Simulation summary

| crystal | symmetry | case | method | remark | result |
|---|---|---|---|---|---|
| ZnTe | F-43m | interstitial H, net spin 1 μB at charge 0 and 0 μB at charge -1 | r2SCAN | one charge is never the lowest (negative U); one vibration describes it poorly; such values missed their lab check | effective vibrational energy ħΩ of the charge 0 state along the 0/-1 configuration coordinate 17 meV; Huang–Rhys factor in charge state -1, starting from the geometry of charge state 0 79; effective vibrational energy ħΩ of the charge -1 state along the 0/-1 configuration coordinate 20 meV |
| hafnon (hafnium(IV) silicate) | - | Zn substitutional on Hf, M<sub>tot</sub> = 1 μ_B at q = +1, M<sub>tot</sub> = 0 μ_B at q = 0 | r2SCAN | the same atoms are lower as another defect; the spin is unsure; one charge would lose its carrier to a band; such values missed their lab check | effective vibrational energy ħΩ of the charge +1 state along the +1/0 configuration coordinate 26 meV; energy released on relaxing charge state 0 from the equilibrium geometry of charge state +1 to its own 0.38 eV; Huang–Rhys factor in charge state 0, starting from the geometry of charge state +1 5.2; effective vibrational energy ħΩ of the charge 0 state along the +1/0 configuration coordinate 35 meV; free-to-bound emission linewidth at 0 K (electron capture in charge state +1) 0.42 eV |
| rhombohedral lanthanum aluminium oxide | - | vacancy on the La sublattice, M<sub>tot</sub> = 4 μ_B at q = +1, M<sub>tot</sub> = 3 μ_B at q = 0 | DD-r2SCAN | the spin is unsure; such values missed their lab check | effective vibrational energy ħΩ of the charge +1 state along the +1/0 configuration coordinate 28 meV; energy released on relaxing charge state 0 from the equilibrium geometry of charge state +1 to its own 1.18 eV; Huang–Rhys factor in charge state 0, starting from the geometry of charge state +1 31; effective vibrational energy ħΩ of the charge 0 state along the +1/0 configuration coordinate 31 meV |
| bixbyite In2O3 | Ia-3 | Ca on In's site, on the In site with 6 O neighbours at a mean 2.18 Å, net spin 1 μB at charge 0 and 0 μB at charge -1 | HISS | the same atoms are lower as another defect; such values missed their lab check | effective vibrational energy ħΩ of the charge 0 state along the 0/-1 configuration coordinate 26 meV; energy released on relaxing charge state -1 from the equilibrium geometry of charge state 0 to its own 1.48 eV; Huang–Rhys factor in charge state -1, starting from the geometry of charge state 0 42; effective vibrational energy ħΩ of the charge -1 state along the 0/-1 configuration coordinate 33 meV; free-to-bound emission linewidth at 0 K (electron capture in charge state 0) 0.52 eV |
| β-Ga2O3 | C2/m | Na on Ga's site, on the Ga site with 6 O neighbours at a mean 2.00 Å, net spin 0 μB at charge 0 and 1 μB at charge -1 | r2SCAN | the spin is unsure; one vibration describes it poorly; such values missed their lab check | effective vibrational energy ħΩ of the charge 0 state along the 0/-1 configuration coordinate 77 meV; effective vibrational energy ħΩ of the charge -1 state along the 0/-1 configuration coordinate 37 meV |
| wurtzite gallium mononitride | P6<sub>3</sub>mc, No. 186 | Li substitutional on Ga adjacent to a Mg substitutional on Ga, total magnetic moment 1 μB for q = 0 and 2 μB for q = -1, metastable configuration at q = 0 | HSE06 | may be a broken-symmetry spin state; such values missed their lab check | effective vibrational energy ħΩ of the charge 0 state along the 0/-1 configuration coordinate 33 meV; energy released on relaxing charge state -1 from the equilibrium geometry of charge state 0 to its own 0.64 eV; Huang–Rhys factor in charge state -1, starting from the geometry of charge state 0 14; effective vibrational energy ħΩ of the charge -1 state along the 0/-1 configuration coordinate 41 meV |
| α-quartz silicon(IV) oxide | P3<sub>2</sub>21, No. 154 | C substitutional on O adjacent to Li in an interstitial position, total magnetic moment 1 μB for q = +2 and 2 μB for q = +1, metastable configuration at q = +2 | r2SCAN | one charge is never the lowest (negative U); it has rearranged away from the named sites; the pair isn't bound at some charges; one vibration describes it poorly; such values missed their lab check | effective vibrational energy ħΩ of the charge +2 state along the +2/+1 configuration coordinate 25 meV; Huang–Rhys factor in charge state +1, starting from the geometry of charge state +2 24; effective vibrational energy ħΩ of the charge +1 state along the +2/+1 configuration coordinate 29 meV; free-to-bound emission linewidth at 0 K (electron capture in charge state +2) 0.52 eV |
| ordered Hf<sub>0.5</sub>Zr<sub>0.5</sub>O<sub>2</sub> | Pc, No. 7 | Mg substitutional on Hf adjacent to H in an interstitial position, M<sub>tot</sub> = 0 μ_B at q = +1, M<sub>tot</sub> = 1 μ_B at q = 0 | r2SCAN | one charge is never the lowest (negative U); one vibration describes it poorly; such values missed their lab check | effective vibrational energy ħΩ of the charge +1 state along the +1/0 configuration coordinate 68 meV; effective vibrational energy ħΩ of the charge 0 state along the +1/0 configuration coordinate 31 meV |
| HfO<sub>2</sub> (hafnium(IV) oxide) | Pca2<sub>1</sub>, No. 29 | In substitutional on Hf, M<sub>tot</sub> = 2 μ_B at q = +1, M<sub>tot</sub> = 1 μ_B at q = 0 | r2SCAN | the same atoms are lower as another defect; one charge would lose its carrier to a band; such values missed their lab check | effective vibrational energy ħΩ of the charge +1 state along the +1/0 configuration coordinate 21 meV; energy released on relaxing charge state 0 from the equilibrium geometry of charge state +1 to its own 0.79 eV; Huang–Rhys factor in charge state 0, starting from the geometry of charge state +1 21; effective vibrational energy ħΩ of the charge 0 state along the +1/0 configuration coordinate 29 meV; free-to-bound emission linewidth at 0 K (electron capture in charge state +1) 0.41 eV |
| 4H-SiC | P63mc | Sc on Si's site next to vanadium (V, which isn't a vacancy) on Si's site, on the quasi-cubic site of Si and the quasi-cubic site of Si, net spin 1 μB at charge +1 and 0 μB at charge 0, in a metastable form at charge 0 | r2SCAN | one charge would lose its carrier to a band; such values missed their lab check | effective vibrational energy ħΩ of the charge +1 state along the +1/0 configuration coordinate 36 meV; energy released on relaxing charge state 0 from the equilibrium geometry of charge state +1 to its own 0.33 eV; Huang–Rhys factor in charge state 0, starting from the geometry of charge state +1 5.7; effective vibrational energy ħΩ of the charge 0 state along the +1/0 configuration coordinate 48 meV; free-to-bound emission linewidth at 0 K (electron capture in charge state +1) 0.38 eV |